Calculated properties

| crystal | space group | system | method | remark | result |
|---|---|---|---|---|---|
| ZrSi₂ | Cmcm | P at an interstitial site, most stable, P replaces an Si atom and kicks it out, 3 Si and 4 Zr around P, host Si displaced off lattice sites, μ_P from PH₃ decomposing to give off H₂ | DFT (r2SCAN) | not checked against measurements | heat of solution without zero-point correction 2.98 eV; heat of solution with zero-point correction 2.79 eV |
| single interstitial Au atom in a-Ru₄₆W₂₈N₂₆ | - | relaxation started from the biggest holes in the network, averaged over sites | PBEsol on r²SCAN geometries | not checked against measurements; a learned potential made the glass; the glass settled further at some sites | solution energy with bulk gold as the reference state 0.95 eV |
| WC | P6̄m2 | substitutional Zn on the C site, Δμ_i ≤ 0 and vacancy E_f ≥ 0 as the only bounds on the rich limits, no limits from other compounds | DFT (r2SCAN) | not checked against measurements | Zn impurity formation energy in the W-rich limit, referenced to bulk Zn 6.48 eV; Zn impurity formation energy in the C-rich limit, referenced to bulk Zn 6.94 eV |
| PtAl2 | Fm-3m | Ta on Pt's site | PBEsol on r²SCAN geometries | not checked against measurements | Ta impurity formation energy, referenced to bulk Ta and bulk Pt 5.03 eV |
| single interstitial Rh atom in a-ZrO₂ | - | defect charge +3, E_F at mid-gap, mean over cells (lowest-energy site in each) | DD-PBE0 on r²SCAN geometries | not checked against measurements; a learned potential made the glass | dissolution energy with respect to a free Rh atom -3.50 eV |
| Nb₄N₃ | I4/mmm | substitutional Pt on the Nb site, most stable of the symmetry-inequivalent sites | RPBE on r²SCAN geometries | not checked against measurements | Pt impurity formation energy, referenced to bulk Pt and bulk Nb 2.71 eV |
| V2AlC | P63/mmc | interstitial Nb | PBEsol on r²SCAN geometries | not checked against measurements; it pushes an atom of V off its site | E_sol(Nb) vs. bulk Nb 4.30 eV |
| Ni2Al3 | P-3m1 | Sc on Al's site, the lowest of the inequivalent sites | DFT (r2SCAN) | not checked against measurements | Sc impurity formation energy, referenced to bulk Sc and bulk Al 0.76 eV |
| single interstitial Rh atom in a-Al₃O₃N | - | defect charge +3, E_F at mid-gap, mean over cells (lowest-energy site in each) | DD-PBE0 on r²SCAN geometries | not checked against measurements; a learned potential made the glass; the glass settled further in some cells; an electronic state is unsure | dissolution energy with respect to a free Rh atom -0.08 eV |
| NbN | P6̄m2 | substitutional Cr on the Nb site | PBEsol on r²SCAN geometries | not checked against measurements | Cr impurity formation energy, referenced to bulk Cr and bulk Nb 1.87 eV |
| single interstitial Mg atom in a-Ta₃₉Al₁₄N₄₇ | - | relaxation started from the biggest holes in the network, averaged over sites | DFT (r2SCAN) | not checked against measurements; a learned potential made the glass | solution energy with bulk magnesium as the reference state 0.76 eV |
| Mo₃Si | Pm3̄n | substitutional Al on the Si site, Δμ_i ≤ 0 and vacancy E_f ≥ 0 as the only bounds on the rich limits, no limits from other compounds | PBEsol on r²SCAN geometries | not checked against measurements | Al impurity formation energy in the Mo-rich limit, referenced to bulk Al -1.02 eV; Al impurity formation energy in the Si-rich limit, referenced to bulk Al 0.46 eV |
| VSi2 | P6222 | interstitial S, most stable site, S next to 4 Si and 4 V, S taken from S2 gas | r²SCAN+rVV10 on rescaled r²SCAN geometries | not checked against measurements | heat of solution without zero-point correction 4.60 eV; impurity solution energy after r2SCAN zero-point correction 4.64 eV |
| one additional Rh atom in an amorphous SiOₓ network with x = 1.75 | - | defect charge +1, E_F at mid-gap, mean over cells (lowest-energy site in each) | DFT (r2SCAN) | not checked against measurements; the glass is a bond-switching model | solution energy with bulk rhodium as the reference state 2.62 eV; dissolution energy with respect to a free Rh atom -2.79 eV |
| ZrC | Fm-3m | interstitial Os | RPBE on r²SCAN geometries | not checked against measurements | E_sol(Os) vs. bulk Os 8.00 eV |
| V₂N | P3̄1m | substitutional Re on the vanadium site | optB86b-vdW on r²SCAN geometries | not checked against measurements | Re impurity formation energy, referenced to bulk Re and bulk V 1.70 eV |